{"formula": "BaCuS3Y", "sg": "Cmcm", "xc": "DFT-r2SCAN", "ρ [g cm⁻³]": 4.61, "energy relative to competing phases [meV atom⁻¹]": -59, "cohesive energy (E_coh) [eV atom⁻¹]": 5.14}
{"formula": "CaCrF4", "sg": "P-1", "xc": "r2SCAN+U", "ρ [g cm⁻³]": 3.26}